DFT results

- BaSrAlTaO6 (F-43m, No. 216): DFT (LDA) (remark: doubtful: the cell and its end members may not have kept one structure) energy of mixing from Sr2AlTaO6 and Ba2AlTaO6 in the Fm-3m structure 9.022 meV/atom